Calculated properties

| crystal | space group | method | remark | energy of formation [eV per atom] | experiment |
|---|---|---|---|---|---|
| HfTaS2Se2 | No. 10 | rev-vdW-DF2 | - | -1.24 | - |
| In4SSeTe4 | No. 8 | rVV10 | - | -0.31 | - |
| intermetallic Sc2RhGa3 | No. 194 | DFT (r2SCAN) | - | -0.82 | - |
| Cd6Te3S2Se | Cm | WC | doubtful: it includes the strain energy of another functional's geometry | -0.45 | - |
| YPO4 | No. 180 | DFT-PBEsol | - | -2.86 | - |
| mercury zinc sulfide Hg2Zn3S5 | No. 44 | DFT-PBEsol | - | -0.56 | - |
| intermetallic Co5Ag2Cu | No. 156 | DFT-PBEsol | - | 0.26 | - |
| BaTl2Mo2O8 | R-3m | hybrid DFT (HSE06) | - | -2.04 | - |
| In2SbBi | No. 122 | PET-OMAD-S (machine-learned potential) | - | -0.01 | - |
| lanthanum ruthenium nickel arsenide LaRuNiAs2 | No. 129 | r2SCAN-L | doubtful: it includes the strain energy of another functional's geometry | -0.86 | - |
| FeCoPt | P-6m2 | DFT (r2SCAN) | - | -0.17 | - |
| Ba2NiZn | R3m | hybrid DFT (HSE06) | doubtful: it includes the strain energy of another functional's geometry | -0.11 | - |
| Ga8As3PSb4 | R-3m | DFT-PBEsol | - | -0.02 | - |
| intermetallic Zr6Ga2Al | No. 189 | hybrid DFT (HSE06) | doubtful: it includes the strain energy of another functional's geometry | -0.43 | - |
| Ir8Te5S7 | No. 1 | r2SCAN-L | doubtful: it includes the strain energy of another functional's geometry | -0.20 | - |
| HfNi2As2 | P-3m1 | r2SCAN+rVV10 | - | -0.64 | - |
| Ga5AlPNAs4 | No. 8 | DFT-PBEsol | - | -0.27 | - |
| Li2TeI6 | No. 148 | rVV10 | - | -0.98 | - |
| MgS | P42/mnm | DFT (r2SCAN) | - | -1.63 | MgS (Fm-3m): formation enthalpy -346 kJ/mol (298.15 K) |
| Y2TiMnGa2B | No. 8 | r2SCAN+rVV10 | - | -0.47 | - |
| intermetallic Fe5Ir7 | No. 65 | PET-OMat-S (machine-learned potential) | not the ground state | -0.03 | - |
| intermetallic La2Rh2Zn | No. 15 | optB88-vdW | doubtful: it includes the strain energy of another functional's geometry | -0.71 | - |
| beryllium cadmium mercury sulfide BeCdHg3S5 | No. 1 | SevenNet-0 (machine-learned potential) | - | -0.38 | - |
| intermetallic MgLa2Co2 | No. 127 | PET-OMat-S (machine-learned potential) | - | -0.06 | - |